First-principles data

| formula | space group | theory | net magnetization [μ_B/atom] |
|---|---|---|---|
| Mg14NbZn | P-6m2 | r²SCAN | 0.0 |
| monoclinic Gd4Se3S4 | C2/m | r²SCAN+rVV10 | 0.0 |
| rhombohedral Cs2LaNp3O12 | R-3m | r²SCAN | 0.0 |
| tetragonal La3YCu2O8 | P4mm | r²SCAN+U | 0.0 |